Calculated properties

Compound; Case; Theory; Remark; Transition level above valence band of SnO (+1/0) [eV]; Transition level below conduction band of SnO (+1/0) [eV]; Transition level above valence band of amorphous Al2O3 (+1/0) [eV]; Transition level below conduction band of amorphous Al2O3 (+1/0) [eV]
an O vacancy near the interface of amorphous Al2O3 on SnO(001); 4.9 Å into the amorphous Al2O3 from interface 2, at a site bonded to 3 Al; HSE06+D3(BJ); "one site in one model; one charge is only metastable; this method missed its lab check"; -0.33; 0.57; 3.03; 2.40